Computed values

Compound & Case & Method & Remark & Result \\
\hline
the reaction Mo(NH3)(OH)* → Mo(NH2)(OH)* + H* on Mo/N-terminated β-Mo2N(001) & - & harmonic transition-state theory on r2SCAN+rVV10//rev-vdW-DF2 & the same calculation in rev-vdW-DF2 missed its lab check on barriers; the program warned about an electronic state & log₁₀(k_−1/s⁻¹), reverse step, per site with θ = 1 for each reacting adsorbate, T = 300 °C -3.3 \\
reaction Ir(cyclo[CCH2CH2CHCHCH2CH2CH])(MeCp)* → Ir(MeCp)* + cyclo[CCH2CH2CHCHCH2CH2CH]* on Ir(111) precovered with 5.0 O per nm² & slab area 1.61 × 10⁻¹⁴ cm² per cell & harmonic transition-state theory on optB88-vdW//rev-vdW-DF2 & the same calculation in rev-vdW-DF2 missed its lab check on clean surfaces' barriers; only an estimate, as no saddle converged & log₁₀ of the forward rate constant k$_f$ (s⁻¹) at 200 °C -8.2; log₁₀ of the forward rate constant k$_f$ (s⁻¹) at 300 °C -4.4; log₁₀ of the forward rate constant k$_f$ (s⁻¹) at 400 °C -1.8; log₁₀(k_−1/s⁻¹), reverse step, per site with θ = 1 for each reacting adsorbate, T = 300 °C -8.7 \\